BEEF-vdW predicts that Fe4 Ga1 Ge1 Sn2 [I4mm] (remark: doubtful: it includes the strain energy of another functional's geometry) has a mixing enthalpy with respect to P4/mmm Fe₄Ga₃Ge and P4/mmm Fe₄Sn₃Ge of 0.549 meV atom⁻¹.